Calculated properties

- oxygen interstitial near the heterointerface of an amorphous Al₂O₃ film on amorphous InGa₃Zn₂O₈, 6.4 Å into the amorphous InGa3Zn2O8 from interface 2, bonded to 1 O at charge +2, bonded to 1 Ga + 2 In + 1 Zn at charge -2: HSE06 (remark: one site in one model; a metastable level; the defect moves or rebonds away from this site; this method missed its lab check) charge transition level above the a-InGa₃Zn₂O₈ VBM for -1 → -2, at the fixed geometry of the initial charge state 2.39 eV, structural relaxation energy after vertical charging, q = -1 to q = -2 1.36 eV, offset ΔQ of the potential energy minima in the configuration coordinate diagram, -1/-2 4.5 amu^½ Å